DFT results

According to SevenNet-l3i5 (machine-learned potential), monoclinic Bi4P4Te3S3 [P2/m] (remark: doubtful: it relaxed to a cell whose proportions differ from the given one's by over 8%) has a shear modulus (Hill average) of 8.40 GPa, a Young's modulus (Hill average) of 21.82 GPa and a highest zone-centre vibration of the computed cell of 480.0 cm⁻¹. According to PET-MAD-S 1.6 (machine-learned potential), monoclinic TiMoW2Ge8 [Pm] has a shear modulus (Hill average) of 100.8 GPa, a Young's modulus (Hill average) of 246.6 GPa, a highest zone-centre vibration of the computed cell of 327.2 cm⁻¹, an energy of mixing from TiMo3Ge8 and TiW3Ge8 in the Pm structure of -1.498 meV/atom, a Poisson's ratio (Hill average) of 0.223 and a longitudinal speed of sound in a polycrystal of 5.438 km/s. At the PET-OMat-S+D3(BJ) (machine-learned potential) level, Cd3ZnSe3S [Pm] shows a shear modulus (Hill average) of 17.08 GPa, a Young's modulus (Hill average) of 46.38 GPa and an energy of mixing from Cd3ZnSe4 and Cd3ZnS4 in the Pmm2 structure of 2.161 meV/atom. According to PET-MAD-S 1.6+D3(BJ) (machine-learned potential), tetragonal Cs2TiBrICl4 [I4mm] has a shear modulus (Hill average) of 7.44 GPa, a Young's modulus (Hill average) of 19.12 GPa, an elastic constant C11 of 26.16 GPa, an elastic constant C12 of 8.47 GPa, an elastic constant C13 of 11.98 GPa and an elastic constant C33 of 17.40 GPa. According to PET-OMAD-S (machine-learned potential), monoclinic InGaAl2AsSb3 [Pm] has a shear modulus (Hill average) of 24.41 GPa, a Young's modulus (Hill average) of 62.95 GPa, a highest zone-centre vibration of the computed cell of 315.8 cm⁻¹, an energy of mixing from Ga2Al2AsSb3 and In2Al2AsSb3 in the Pm structure of 3.656 meV/atom, a Poisson's ratio (Hill average) of 0.289 and a Vickers hardness (empirical estimate) of 3.687 GPa. According to SevenNet-0 (machine-learned potential), Al3InC2O2 [P3m1] has a shear modulus (Hill average) of 49.73 GPa, a Young's modulus (Hill average) of 132.9 GPa, an elastic constant C11 of 212.0 GPa, an elastic constant C12 of 126.2 GPa, an elastic constant C13 of 86.02 GPa and an elastic constant C33 of 205.6 GPa. According to MACE-MPA-0 (machine-learned potential), orthorhombic TiPd2Ag [Pmmn] has a shear modulus (Hill average) of 48.11 GPa and a Young's modulus (Hill average) of 130.2 GPa. At the GGA-PBE level, cubic Al4PN3 [P-43m] shows a shear modulus (Hill average) of 86.35 GPa, a Young's modulus (Hill average) of 216.2 GPa, a highest zone-centre vibration of the computed cell of 577.4 cm⁻¹, a Poisson's ratio (Hill average) of 0.252, a Vickers hardness (empirical estimate) of 13.04 GPa and a longitudinal speed of sound in a polycrystal of 9.441 km/s. At the LDA level, Cu2InAlO4 [C2/m] shows a shear modulus (Hill average) of 56.48 GPa, a Young's modulus (Hill average) of 152.8 GPa, a Poisson's ratio (Hill average) of 0.353, a longitudinal speed of sound in a polycrystal of 6.392 km/s and a transverse speed of sound in a polycrystal of 3.048 km/s. At the BLYP level, cubic rubidium hexaiodoplatinate(IV) [Fm-3m] shows a shear modulus (Hill average) of 5.10 GPa, a Young's modulus (Hill average) of 13.55 GPa, an elastic constant C11 of 17.84 GPa, an elastic constant C12 of 10.82 GPa, an elastic constant C44 of 6.55 GPa and a Poisson's ratio (Hill average) of 0.328. According to PET-OMAD-S (machine-learned potential), L10 PdAu [P4/mmm] has a shear modulus (Hill average) of 36.52 GPa, a Young's modulus (Hill average) of 102.5 GPa, an energy of mixing from Pd and Au in the Fm-3m structure of -85.65 meV/atom, a Poisson's ratio (Hill average) of 0.404, a longitudinal speed of sound in a polycrystal of 3.751 km/s and a transverse speed of sound in a polycrystal of 1.508 km/s. According to PET-OMat-S (machine-learned potential), monoclinic Sc4Fe3CoRh4 [P2/m] has a shear modulus (Hill average) of 56.65 GPa, a Young's modulus (Hill average) of 146.1 GPa, a highest zone-centre vibration of the computed cell of 313.1 cm⁻¹, an energy of mixing from ScFeRh and ScCoRh in the Imma structure of -4.598 meV/atom, a Poisson's ratio (Hill average) of 0.289 and a longitudinal speed of sound in a polycrystal of 5.106 km/s.